Q: What does HSE06 give for Ga4SSe5 in C2/m?
A: The calculated bandgap is 0.0 eV.

Task: estimate the r2SCAN result for In₃ScS₆ in R3̄ (+0.5% (101̄0) biaxial strain).
Answer: calculated bandgap 1.6 eV

Q: What does HSE06 give for Cu₂Cs₃Cl₃IBr in I4̄m2?
A: The calculated bandgap is 2.3 eV.

Task: estimate the r2SCAN result for Ni₂PdPtFe₆ in P4mm ((001) biaxial strain, ε∥ = -4.5%, ε⊥ = 0).
Answer: calculated bandgap 0.0 eV

Task: estimate the HSE06 result for ordered SnZn₀.₅Cd₀.₅Te₂ in P3m1.
Answer: calculated bandgap 0.5 eV

In the lab, unstrained CoPt (phase not stated) shows a band gap of 0 eV (metallic, no gap).
Task: estimate the r²SCAN+SOC result for L10 CoPt in P4/mmm (+2.25% shear strain between [100] and [001]).
Answer: calculated bandgap 0.0 eV

Measurements on ZrGe (Pnma) find a band gap of 0 eV (metallic, no gap).
Task: estimate the vdW-DF3-opt1 result for FeB-type ZrGe.
Answer: calculated bandgap 0.0 eV

Q: What does HSE06 give for Cu₂BaO₂ in I4₁/amd?
A: The calculated bandgap is 2.7 eV.

Task: estimate the HSE06 result for CoNbTaTi in F4̄3m (with the lattice vectors of TiTaMoCo).
Answer: calculated bandgap 0.0 eV

Task: estimate the r²SCAN+D3(BJ) result for CIN in R3m.
Answer: calculated bandgap 4.7 eV

Task: estimate the r2SCAN result for ordered Sc₀.₃₇₅Ga₀.₁₂₅Al₀.₅N in Cm (-1% (010) biaxial strain).
Answer: calculated bandgap 3.7 eV

Q: What does HSE06 give for a freestanding sheet of GaB₃N₂P₂ (uniaxially strained in-plane by +1%, normal to a shortest lattice vector)?
A: The calculated bandgap is 2.6 eV.

Task: estimate the PBEsol result for Ni₂Pd in P3̄m1 (+1.5% (0001) biaxial strain).
Answer: calculated bandgap 0.0 eV

Task: estimate the HSE06 result for HgKCl₃ in Pm3̄m (remark: doubtful).
Answer: calculated bandgap 0.5 eV

Q: What does mTASK give for AgNb₂ in Cmmm?
A: The calculated bandgap is 0.0 eV.

Task: estimate the HSE06 result for ULi₂Se₃ in C2/m.
Answer: calculated bandgap 0.0 eV